DFT results

Q: What does DFT (PBE) give for ScLaO₃ in I4/mcm, no. 140?
A: The mean electron effective mass is 0.90 electron masses.

Q: What does PBE+D3(BJ) give for AsTaF₈ in Cmmm, no. 65 (under 1 GPa pressure) (remark: doubtful: the result may have an error that comes from the set-up or the analysis)?
A: The mean electron effective mass is 1.72 electron masses.

Task: estimate the DFT-LDA result for TaYO₄ in P-4m2, no. 115 (remark: doubtful).
Answer: mean electron effective mass 0.66 electron masses

Q: What does DFT-LDA give for a nanosheet of MoS₂ (isotropic in-plane strain of +1.2%)?
A: The mean electron effective mass is 0.41 electron masses.